{"formula": "monoclinic HfO2", "sg": "P21/c", "case": "Nb on Hf's site next to interstitial O, charge -1, atom: Hf with 8 O at 2.04 to 2.36 Å, 2.2 Å from the defect", "xc": "r2SCAN ΔSCF", "remark": "such values missed their lab check, which had only other elements; the frozen core may make Hf's shifts 10 to 20% too large", "Hf 4f XPS chemical shift relative to the defect-free host [eV]": -0.27, "initial-state contribution to the Hf 4f core-level shift relative to the perfect crystal [eV]": -0.20, "final-state contribution to the Hf 4f core-level shift relative to the perfect crystal [eV]": -0.07}
{"formula": "Sn solute at the (20-21)[1-210] symmetrical tilt grain boundary in hcp Ru", "case": "one solute per 0.72 nm² of boundary area", "xc": "RPBE", "remark": "only its sign in r2SCAN was checked against measurements", "Δ(2γ_int) per solute atom in the Rice-Wang model, solute at its most stable site on either fracture surface (negative = embrittling) [eV]": -1.60}
{"formula": "amorphous InGaZnO4 with 6.9 OH per nm²", "case": "band of the Ga-F stretch of F bonded to Ga and W (mixed with the Zn-O stretch of OH bonded to two Zn; one mode per cell) at the reacting site before the step O-H* + O-WF5* → (O)2WF4* + HF (earlier: WF6 binds at O-H and loses F as HF), 1.2 nm² cell", "xc": "rev-vdW-DF2", "remark": "such values missed their lab check in r2SCAN+rVV10; one small patch, and a learned potential made the glass; less sure, as it couples to atoms that were held", "harmonic wavenumber [cm-1]": 449}
{"formula": "bare (0001)-oriented β-Si3N4 surface", "case": "C atom (in C2H5; bonded to 3 H and C) of reacted C2H6 (split into C2H5 (on Si) and H (on N)), adsorption density 0.67 nm⁻²", "xc": "r2SCAN+rVV10", "remark": "the surface is metastable, as it has a lower form; other products may be lower", "interatomic distance between bonded C and H atoms [Å]": 1.09, "bond length d(C-C) [Å]": 1.53, "height h above the top non-H atom of the adsorbate-free slab [Å]": 2.7}
{"formula": "rutile TiO2 with 1 Bi for Ti and 1 interstitial H in 16 formula units", "case": "lowest arrangement found, stress-free, space group P1, the ideal rutile cell's axes a ≤ b, single domain at 0 K and fixed strain", "xc": "r2SCAN+rVV10 with PBEsol's Born charges and ε∞", "remark": "this method missed its lab check; the rutile cell can't hold a distortion that may lower it; a very soft mode makes the permittivity uncertain along one axis; functionals disagree on how polar it is; the cell is polar, so this may be a frozen ferroelectric's response; undoped rutile TiO2 comes out much too soft", "isotropic average of the static dielectric tensor": 330, "static εr (E ∥ a)": 247, "static εr along b": 364, "εc(0)": 378}
{"formula": "N_O substitutional defect near the Al2O3/Al0.25Ga0.75N(0001) interface", "case": "interface 1, Al0.25Ga0.75N (0001) (Ga face)/amorphous Al2O3, d = 2.8 Å into the Al2O3, site bonded to 4 Al atoms", "xc": "HISS", "remark": "one site in one model; the same calculation in HSE06 missed its lab check", "(+3/+2) charge transition level above the VBM of Al0.25Ga0.75N [eV]": 0.99}
{"formula": "metal-ferroelectric-metal stack of (111)-oriented Pca2_1 Hf0.5Zr0.5O2 and Pt(111) electrodes at zero bias", "case": "6 cation planes thick, ordered alloy, fcc Pt strained to fit the film, abrupt single-domain model, polarization counted from cubic fluorite, with La in place of all the outermost cations and 1/2 O removed for each outermost cation at its top interface, polarized away from the top interface, planes counted from the interface that the polarization points away from", "xc": "r2SCAN+rVV10", "remark": "not checked against measurements", "g(EF) for cation layer 1 [per eV per cation]": 0.035, "g(EF) for cation layer 2 [per eV per cation]": 0.00098, "g(EF) for cation layer 3 [per eV per cation]": 6e-05, "g(EF) for cation layer 4 [per eV per cation]": 0.00015, "g(EF) for cation layer 5 [per eV per cation]": 0.0025, "g(EF) for cation layer 6 [per eV per cation]": 0.034}
{"formula": "amorphous Ga-Zn oxide (Ga:Zn = 1:1)", "case": "Ga atom (bonded to 4 O at 1.86 to 1.91 Å), defect-free, quenched sample 3", "xc": "LAK on r2SCAN geometries", "remark": "such values missed their lab check; a learned potential made the glass; the sign means little, as η is near 1", "C_Q (e²qQ/h) of ⁷¹Ga [MHz]": -20.3}